Computed values

PBE+U gives monoclinic CdCo₂Al₂O₇ in C2/c a magnetic moment per atom of 0.0 μB/atom. DFT-PBEsol predicts that AgCuCoSn in R3m has a magnetic moment per atom of 0.3 μB/atom. DFT-PBEsol gives tetragonal Mn₂Cu₃ in I4/mmm (uniaxially strained by +0.5% along [100]) a magnetic moment per atom of 1.5 μB/atom. RPBE predicts that hexagonal ScNi₅ in P6/mmm (uniaxially strained by -2.4% along [0001]) has a magnetic moment per atom of 0.3 μB/atom. DFT-PBEsol gives ilmenite-type manganese metagermanate in R3̄ (uniaxially strained by +2% along [0001]) a magnetic moment per atom of 0.0 μB/atom. DFT-r2SCAN gives orthorhombic Fe₄Pt₃Pd in Cmmm (biaxial ε∥ = +1%, (010) plane) a magnetic moment per atom of 1.8 μB/atom. DFT (LDA) gives rhombohedral AgCrSeTe in R3m a magnetic moment per atom of 0.8 μB/atom. DFT (LDA) predicts that tetragonal ordered Sr₀.₅Ca₀.₅MnBi₂ in P4mm (remark: not the ground state) has a magnetic moment per atom of 0.8 μB/atom. TPSS gives tetragonal Pr₂VCrO₆ in P4/mmm a magnetic moment per atom of 0.9 μB/atom. DFT-PBEsol predicts that Eu3FeO in Pm-3m has a magnetic moment per atom of 4.7 μB/atom. rev-vdW-DF2 predicts that hexagonal FeNbSe₄ in P6̄m2 has a magnetic moment per atom of 0.3 μB/atom. revPBE gives orthorhombic PdPtNi₆ in Pmm2 a magnetic moment per atom of 0.6 μB/atom.